Calculated properties

Within r²SCAN on HSE06 geometries, an Al–Si defect pair (Al_Hf–Si_Hf) in ferroelectric orthorhombic HfO2 (charge 0, spin 1/2, about C1 symmetry, nucleus: Hf with 7 O at 2.05 to 2.41 Å, 2.41 Å from the atom with the most spin) (remark: a lower, rearranged state exists; the electron may be partly the host's own) is found to have an integrated spin magnetization in the atom's Voronoi volume of -0.006 electrons.

A B–Mg defect pair (B_C–Mg_Si) in 4H-SiC (4H polytype, charge 0, spin 1/2, on the hexagonal site of Si and the quasi-cubic site of C, about C1 symmetry, nucleus: Si with 4 C at 1.86 to 1.89 Å, 1.86 Å from the atom with the most spin, the lower in isotropic coupling's size of 2 such) was studied in DD-PBE0 on HSE06 geometries (remark: this charge is never the stable one), where its integrated spin magnetization in the atom's Voronoi volume equals 0.003 electrons.

Within HSE06 hybrid DFT, W on Hf's site next to interstitial O in HfZrO4 (space group Pc) (polar orthorhombic phase, Hf and Zr in alternate (001) planes, charge -2, spin 1, about C1 symmetry, nucleus: Hf with 7 O at 2.04 to 2.25 Å, 3.59 Å from the atom with the most spin) is found to have an integrated spin magnetization in the atom's Voronoi volume of 0.003 electrons and a Nd↑ − Nd↓ in the atom's PAW sphere of 0.002 electrons.

Pd incorporated on the Si sublattice (Pd_Si) in β-Si3N4 (charge +1, spin 1/2, about Cs symmetry, nucleus: Pd with 4 N at 1.83 to 1.98 Å, part of the defect and with the most spin) was studied in PBEsol on HSE06 geometries, where its integrated spin magnetization in the atom's Voronoi volume equals 0.326 electrons.

Within HSE06 hybrid DFT, F on O's site next to N on O's site in monoclinic ZrO2 (space group P21/c) (charge -1, spin 1/2, on the O site with 4 Zr at a mean 2.21 Å and the O site with 3 Zr at a mean 2.09 Å, about C1 symmetry, nucleus: Zr with 6 O at 2.10 to 2.30 Å and 1 F at 2.18 Å, with the most spin) is found to have an integrated spin magnetization in the atom's Voronoi volume of 0.319 electrons, a net s-electron spin within the atom's projector augmented-wave sphere of 0.024 electrons, a Nd↑ − Nd↓ in the atom's PAW sphere of 0.237 electrons and an atomic f spin population ρf (PAW sphere) of 0.001 electrons.

A Ga–Nb defect pair (Ga_Sn–Nb_Sn) in rutile SnO2 (space group P4_2/mnm) (charge +1, spin 1/2, about Cs symmetry, nucleus: Sn with 6 O at 2.05 to 2.09 Å, 4.85 Å from the atom with the most spin, mean of 2 alike) was studied in r²SCAN on HSE06 geometries, where its integrated spin magnetization in the atom's Voronoi volume equals 0.000 electrons.

Within PBEsol on HSE06 geometries, B on Si's site next to interstitial H in HfSiO4 (space group I41/amd) (charge +1, spin 1/2, about C1 symmetry, nucleus: Hf with 8 O at 2.05 to 2.33 Å, 2.33 Å from the atom with the most spin) is found to have an integrated spin magnetization in the atom's Voronoi volume of -0.006 electrons.

Within DD-PBE0 on HSE06 geometries, a Hf–vacancy defect pair (Hf_Y–Vac_Y) in bixbyite Y2O3 (charge -1, spin 1/2, on the Y site with 6 O at a mean 2.28 Å and the Y site with 6 O at a mean 2.28 Å, about C1 symmetry, nucleus: Hf with 6 O at 1.98 to 2.27 Å, part of the defect, 5.67 Å from the atom with the most spin) (remark: this charge is never the stable one) is found to have an integrated spin magnetization in the atom's Voronoi volume of 0.000 electrons.

Within r²SCAN on HSE06 geometries, a Mg–O defect pair (Mg_Ga–O_P) in GaP (charge -1, spin 1/2, about Cs symmetry, nucleus: Ga with 3 P at 2.36 to 2.38 Å, with the most spin) is found to have an integrated spin magnetization in the atom's Voronoi volume of 0.409 electrons.

Within r²SCAN on HSE06 geometries, a substitutional W atom (W_C) in C (space group Fd-3m) (charge -1, spin 1/2, about D2d symmetry, nucleus: C with 4 C at 1.52 to 1.55 Å, 3.93 Å from the atom with the most spin, mean of 4 alike) is found to have an integrated spin magnetization in the atom's Voronoi volume of 0.005 electrons.

Within HSE06 hybrid DFT, Ga on Ge's site next to N on Ge's site in diamond-cubic Ge (space group Fd-3m) (at the measured lattice, charge -1, spin 1/2, about C3v symmetry, nucleus: Ge with 4 Ge at 2.45 to 2.47 Å, 6.36 Å from the atom with the most spin, mean of 6 alike) (remark: the cell is far too small for this state; sensitive to the k-mesh) is found to have an integrated spin magnetization in the atom's Voronoi volume of 0.012 electrons, a net s-electron spin within the atom's projector augmented-wave sphere of 0.004 electrons and a p contribution to the site's PAW-sphere spin magnetisation of 0.003 electrons.

A Bi-vacancy complex (Bi_Si–Vac_Si) in Si (charge -1, spin 1, about C3v symmetry, nucleus: Si with 3 Si at 2.34 Å and 1 Bi at 2.71 Å, 4.51 Å from the atom with the most spin, mean of 3 alike) was studied in PBEsol on HSE06 geometries, where its integrated spin magnetization in the atom's Voronoi volume equals 0.045 electrons.

A S–vacancy defect pair (S_O–Vac_Si) in α-quartz SiO2 (charge +1, spin 1/2, about C1 symmetry, nucleus: S with 2 O at 1.57 to 1.59 Å, part of the defect and with the most spin) was studied in PBEsol on HSE06 geometries (remark: this charge is never the stable one), where its integrated spin magnetization in the atom's Voronoi volume equals 0.520 electrons.

Within DD-PBE0 on HSE06 geometries, F on O's site next to interstitial H in ZrSiO4 (space group I41/amd) (charge -1, spin 1/2, about C1 symmetry, nucleus: Zr with 7 O at 2.19 to 2.35 Å and 1 F at 2.30 Å, with the most spin) is found to have an integrated spin magnetization in the atom's Voronoi volume of 0.705 electrons.

Within PBEsol on HSE06 geometries, an oxygen divacancy (Vac_O–Vac_O) in beta-Ga2O3 (charge +1, spin 1/2, on the O site with 3 Ga at a mean 1.91 Å and the O site with 3 Ga at a mean 1.87 Å, about C1 symmetry, nucleus: Ga with 2 O at 1.90 to 1.92 Å and 1 Ga at 2.56 Å, with the most spin) (remark: this charge is never the stable one) is found to have an integrated spin magnetization in the atom's Voronoi volume of 0.269 electrons.

Within DD-PBE0 on HSE06 geometries, an O–S defect pair (O_P–S_P) in InP (charge +1, spin 1/2, about Cs symmetry, nucleus: In with 4 P at 2.55 to 2.58 Å, 7.05 Å from the atom with the most spin, mean of 2 alike) (remark: this charge is never the stable one) is found to have an integrated spin magnetization in the atom's Voronoi volume of 0.007 electrons.

A Ge–Si defect pair (Ge_La–Si_La) in A-La2O3 (charge -1, spin 1/2, about C1 symmetry, nucleus: La with 7 O at 2.36 to 2.80 Å, 3.41 Å from the atom with the most spin) was studied in DD-PBE0 on HSE06 geometries (remark: this charge is never the stable one), where its integrated spin magnetization in the atom's Voronoi volume equals 0.029 electrons.